Simulation summary

Formula	Space group	Case	Functional	Remark	Result
PdCo₂Pt₅Ni₂	P2/m	uniaxially strained by -1% along [100]	r2SCAN	-	longest distance from Ni to its first shell of neighbours 2.788 Å; mean transverse strain 0.284 %
PdPtNi₄B₂	Amm2	-	r2SCAN	-	longest distance from Ni to its first shell of neighbours 2.041 Å
Mn3Fe2Ni2	Imm2	-	PBEsol	doubtful	longest distance from Ni to its first shell of neighbours 2.508 Å
perovskite LuNiO₃	Pnma	-	r2SCAN	-	longest distance from Ni to its first shell of neighbours 1.989 Å
Nb₆Cr₅Ni	Immm	uniaxially strained by -1.2% along [001]	r2SCAN	-	longest distance from Ni to its first shell of neighbours 2.708 Å; mean transverse strain 0.488 %
V5Rh6Ni	Immm	-2% uniaxial strain along [100]	r2SCAN	-	longest distance from Ni to its first shell of neighbours 2.715 Å; mean transverse strain 0.798 %
HfTiPt₃Ni₃	Fmmm	at 1.5 GPa	r2SCAN	-	longest distance from Ni to its first shell of neighbours 2.757 Å; change in volume -0.640 %
NbNi	Pmma	uniaxially strained by +1.2% along [001]	r2SCAN	-	longest distance from Ni to its first shell of neighbours 2.889 Å; mean transverse strain -0.395 %
Zr3Ni4Ge4	Immm	-	r2SCAN	-	longest distance from Ni to its first shell of neighbours 2.839 Å
La4Ni3PtO10	P-1	-	HSE06	-	longest distance from Ni to its first shell of neighbours 2.198 Å
Ru3NiAl4	Cmmm	+0.8% uniaxial strain along [001]	r2SCAN	-	longest distance from Ni to its first shell of neighbours 3.025 Å; mean transverse strain -0.223 %
NiWSe₄	P2/c	uniaxially strained by +1.5% along [100]	r2SCAN	-	longest distance from Ni to its first shell of neighbours 2.447 Å; mean transverse strain -0.579 %
MnNiSeS	Pmm2	uniaxially strained by -1% along [010]	r2SCAN+rVV10	-	longest distance from Ni to its first shell of neighbours 2.544 Å; mean transverse strain 0.298 %
Mn₂FeCo₄Ni₅	Pmm2	biaxial ε_∥ = -1.5%, (001) plane	PBEsol	-	longest distance from Ni to its first shell of neighbours 2.492 Å; strain normal to the (001) plane 1.672 %
Pt3Ni2CuAl6	Cmmm	-2.25% biaxial strain in the (001) plane	r2SCAN	-	longest distance from Ni to its first shell of neighbours 3.302 Å; strain normal to the (001) plane 4.024 %
MnFePt₂Ni₄	Pmm2	biaxial ε_∥ = -0.8%, (001) plane	PBEsol	-	longest distance from Ni to its first shell of neighbours 2.668 Å; strain normal to the (001) plane 0.932 %
MnP-type NiGe	-	biaxial ε_∥ = +1%, (001) plane	r2SCAN	-	longest distance from Ni to its first shell of neighbours 2.800 Å; strain normal to the (001) plane -1.014 %
Mn₄FeNi₃	Pmmm	uniaxially strained by +1% along [010]	PBEsol	-	longest distance from Ni to its first shell of neighbours 2.883 Å; mean transverse strain -0.307 %
PtNi₇	Cmmm	biaxial ε_∥ = +0.8%, (001) plane	PBEsol	-	longest distance from Ni to its first shell of neighbours 2.597 Å; strain normal to the (001) plane -0.982 %
Pt₇Ni₅	Pmm2	biaxial ε_∥ = -1%, (010) plane	PBEsol	-	longest distance from Ni to its first shell of neighbours 2.896 Å; strain normal to the (010) plane 1.086 %
RhNiAgIn₃	Amm2	-	r2SCAN	-	longest distance from Ni to its first shell of neighbours 2.813 Å
NiPdIn₂	Pmm2	-	r2SCAN	-	longest distance from Ni to its first shell of neighbours 3.214 Å
Zr₃NiGe₂Si₂	Pmm2	at 20 GPa	r2SCAN	-	longest distance from Ni to its first shell of neighbours 2.434 Å; change in volume -11.82 %
Pd₃CoPtNi₅	Pm	biaxial ε_∥ = +1.5%, (001) plane	PBEsol	-	longest distance from Ni to its first shell of neighbours 2.815 Å; strain normal to the (001) plane -1.403 %